Calculated properties

Within r2SCAN, NaYTe4O10 (P42/nbc) is found to have an yttrium 4d occupation number per atom of 1.1, an Y 4d-band center vs. VBM (occupied states) of -2.90 eV, a tellurium 5s occupation number per atom of 1.3, a Te 5s-band center vs. VBM (occupied states) of -7.80 eV, a tellurium 5p occupation number per atom of 1.9 and a Te 5p-band center vs. VBM (occupied states) of -3.84 eV.
Within r2SCAN, tetragonal Sc5Au4In (P4/mmm) is found to have a scandium 3d occupation number per atom of 1.9, a centre of gravity of the occupied Sc 3d states with respect to the Fermi energy of -2.32 eV, a gold 5d occupation number per atom of 9.6, a centre of gravity of the occupied Au 5d states with respect to the Fermi energy of -5.23 eV, an indium 5s occupation number per atom of 1.2 and a centre of gravity of the occupied In 5s states with respect to the Fermi energy of -5.97 eV.
Within r2SCAN, orthorhombic CuSeS (Pmn21) is found to have a copper 3d occupation number per atom of 9.6, a centre of gravity of the occupied Cu 3d states with respect to the Fermi energy of -2.77 eV, a selenium 4p occupation number per atom of 4.3, a centre of gravity of the occupied Se 4p states with respect to the Fermi energy of -3.98 eV, a sulfur 3p occupation number per atom of 4.5 and a centre of gravity of the occupied S 3p states with respect to the Fermi energy of -4.35 eV.
Within r2SCAN, triclinic Sc3MgZr4 (P-1) is found to have a scandium 3d occupation number per atom of 1.8, a centre of gravity of the occupied Sc 3d states with respect to the Fermi energy of -0.99 eV, a zirconium 4d occupation number per atom of 3.2 and a centre of gravity of the occupied Zr 4d states with respect to the Fermi energy of -1.30 eV.
rhombohedral MgHf (R-3m) was studied in r2SCAN, where its hafnium 5d occupation number per atom equals 3.2 and its centre of gravity of the occupied Hf 5d states with respect to the Fermi energy equals -1.57 eV.
Within r2SCAN, CaZnSbF (P4/nmm) is found to have a fluorine 2p occupation number per atom of 5.8 and a F 2p-band center vs. VBM (occupied states) of -7.19 eV.
monoclinic Ta2V4Au3C3 (C2/c) was studied in r2SCAN, where its carbon 2p occupation number per atom equals 3.3 and its centre of gravity of the occupied C 2p states with respect to the Fermi energy equals -4.72 eV.
Within r2SCAN, tetragonal La2RhPd4Sb3 (P-4m2) is found to have a lanthanum 5d occupation number per atom of 2.1, a centre of gravity of the occupied La 5d states with respect to the Fermi energy of -2.47 eV, a lanthanum 4f occupation number per atom of 0.2, a centre of gravity of the occupied La 4f states with respect to the Fermi energy of -1.74 eV, a rhodium 4d occupation number per atom of 8.5 and a centre of gravity of the occupied Rh 4d states with respect to the Fermi energy of -1.60 eV.
Within r2SCAN, monoclinic Cs3GaGe2O7 (C2/c) is found to have a cesium 5p occupation number per atom of 5.9, a Cs 5p-band center vs. VBM (occupied states) of -6.58 eV, a gallium 4s occupation number per atom of 0.5, a Ga 4s-band center vs. VBM (occupied states) of -5.82 eV, a gallium 4p occupation number per atom of 0.8 and a Ga 4p-band center vs. VBM (occupied states) of -3.64 eV.
Ca5MgGa4 (P4/mmm) was studied in r2SCAN, where its gallium 4s occupation number per atom equals 1.6, its centre of gravity of the occupied Ga 4s states with respect to the Fermi energy equals -5.84 eV, its gallium 4p occupation number per atom equals 2.8 and its centre of gravity of the occupied Ga 4p states with respect to the Fermi energy equals -1.44 eV.
Within r2SCAN, tetragonal Ti2Ta2In (I4/mmm) is found to have an indium 5p occupation number per atom of 2.6 and a centre of gravity of the occupied In 5p states with respect to the Fermi energy of -2.61 eV.
Within r2SCAN+U, monoclinic K3FeO3 (C2/m) is found to have a potassium 3p occupation number per atom of 5.9, a K 3p-band center vs. VBM (occupied states) of -13.19 eV, an iron 3d occupation number per atom of 5.8, a Fe 3d-band center vs. VBM (occupied states) of -4.85 eV, an oxygen 2p occupation number per atom of 5.2 and an O 2p-band center vs. VBM (occupied states) of -1.77 eV.